Cu (Fm-3m) was studied in GGA-PBEsol, where its bulk modulus equals 170 GPa. In the lab, Cu (Fm-3m) shows a bulk modulus of 139 GPa (single crystal, from elastic constants).

Within HSE06@PBE, PbHg4Se5 (No. 44) is found to have a computed E_gap of 1.05 eV.

ordered Cd0.5Zn0.5S (No. 156) was studied in PBEsol+D3(BJ), where its ΔE relative to R3m equals 3.01 meV/atom.

Within GGA-PBE, Pb3S2Se (No. 139) (+1.6% (001) biaxial strain) is found to have an electron effective mass of 0.16 m_e.

Within PET-OMat-S (machine-learned potential), Al3As2Sb (P3m1) is found to have an arithmetic mean of the Voigt and Reuss shear moduli of 34.05 GPa, a polycrystalline Young's modulus (Hill) of 85.64 GPa, an elastic tensor component C11 of 108.0 GPa, an elastic tensor component C12 of 34.98 GPa, an elastic tensor component C13 of 30.44 GPa and an elastic tensor component C33 of 123.0 GPa.

TaWCo4 (No. 216) was studied in GGA-PBE, where its volume per atom equals 12.3 Å³ per atom.

AuCuCd2Si2 (F222) was studied in AM05, where its average DOS within approximately ±0.2 eV of the Fermi level equals 0.350 states/eV per atom.

RuS2 (P-3m1) was studied in LDA, where its average DOS within approximately ±0.2 eV of the Fermi level equals 1.188 states/eV per atom, its Fermi velocity averaged over the Fermi surface equals 2.559 10⁵ m/s, its largest single-site spin moment (m_max) equals 0.000 μB and its ΔE relative to the pyrite structure equals 461.5 meV/atom.